[PET-OMAD-S (machine-learned potential)] ZrPt4Pd in Cmcm: average volume per atom = 15.6 A^3/atom
[r²SCAN+SOC] D019 Ti3Sn: average volume per atom = 17.8 A^3/atom